- SnSr2S4 in Ama2, no. 40, tin on the sulfur site (SnS), 8c position, (x, y, z) = (0.05, 0.27, 0.16): r2SCAN+rVV10 with HSE06 band edges transition level above valence band (-1/-2) 3.08 eV, transition level below conduction band (-1/-2) 0.53 eV
- PtS2 in R-3m, no. 166, arsenic substitutional on sulfur (AsS): HSE06 transition level above valence band (+1/0) 0.19 eV, transition level below conduction band (+1/0) 1.57 eV, transition level above valence band (0/-1) 0.72 eV, transition level below conduction band (0/-1) 1.04 eV
- wurtzite-stannite MgCu2SiS4, copper-site vacancy (VCu): r2SCAN with HSE06 band edges transition level above valence band (0/-1) 0.21 eV, transition level below conduction band (0/-1) 2.85 eV
- BeSiAsP in I2_12_12_1, no. 24, arsenic-site vacancy (VAs): DD-RSH-CAM transition level above valence band (+1/0) 0.88 eV, transition level below conduction band (+1/0) 0.71 eV, transition level above valence band (0/-1) 1.45 eV, transition level below conduction band (0/-1) 0.15 eV
- BaSiN2 in Cmce, no. 64, silicon self-interstitial (Si_i): HSE06 (remark: further charges may be stable) transition level above valence band (+4/+3) 0.44 eV, transition level below conduction band (+4/+3) 3.69 eV, transition level above valence band (+3/+2) 0.81 eV, transition level below conduction band (+3/+2) 3.31 eV, transition level above valence band (+2/+1) 1.41 eV, transition level below conduction band (+2/+1) 2.71 eV
- hexagonal La2O3 in P-3m1, Ge on La's site next to N on O's site: HSE06 transition level above valence band (+3/+2) 1.80 eV, transition level below conduction band (+3/+2) 3.51 eV, transition level above valence band (+2/0) 2.07 eV, transition level below conduction band (+2/0) 3.23 eV
- V2Zn4O9 in P2_1, no. 4, manganese substitutional on zinc (Mn_Zn), 2a (0.28, 0.7, 0.39): r2SCAN with HSE06 band edges transition level above valence band (+4/+3) 0.42 eV, transition level below conduction band (+4/+3) 3.57 eV, transition level above valence band (+3/+2) 0.79 eV, transition level below conduction band (+3/+2) 3.21 eV, transition level above valence band (+2/+1) 1.16 eV, transition level below conduction band (+2/+1) 2.83 eV
- rutile SnO2, palladium substitutional on tin (PdSn): DD-RSH-CAM transition level above valence band (+2/+1) 1.08 eV, transition level below conduction band (+2/+1) 3.06 eV, transition level above valence band (+1/0) 1.49 eV, transition level below conduction band (+1/0) 2.65 eV, transition level above valence band (0/-1) 3.42 eV, transition level below conduction band (0/-1) 0.73 eV
- YGaS3 in Ama2, Zr on Y's site: HSE06 (remark: further charges may be stable) transition level above valence band (+1/0) 2.17 eV, transition level below conduction band (+1/0) 0.67 eV
- Ga5As3S3 in Pmm2, S vacancy, site 1b at 0 0.5 0.8: DD-RSH-CAM transition level above valence band (0/-1) 1.82 eV, transition level below conduction band (0/-1) 0.15 eV
- ferroelectric orthorhombic HfO2, complex of an yttrium substitutional on hafnium and a tantalum substitutional on hafnium (YHf–TaHf): HSE06 transition level above valence band (+1/0) 0.44 eV, transition level below conduction band (+1/0) 5.65 eV, transition level above valence band (0/-1) 4.81 eV, transition level below conduction band (0/-1) 1.28 eV
- tetragonal LaOF, hafnium substitutional on lanthanum (HfLa): HSE06 transition level above valence band (+1/0) 4.76 eV, transition level below conduction band (+1/0) 1.60 eV, transition level above valence band (0/-1) 4.93 eV, transition level below conduction band (0/-1) 1.43 eV